Computed values

Crystal, Space group, System, Method, Result
trigonal NaLiGeF6, P312, -, DFT-r2SCAN, lowest optical phonon at the zone centre (negative if imaginary) 124.5 cm⁻¹; mean electronic relative permittivity 1.911; long-wavelength refractive index (mean over directions) 1.383; birefringence (extraordinary less ordinary index) -0.023
monoclinic K4H2ClBr, P2/m, "(001) biaxial strain, ε = -1.5%", DFT-PBEsol, lowest optical phonon at the zone centre (negative if imaginary) 56.46 cm⁻¹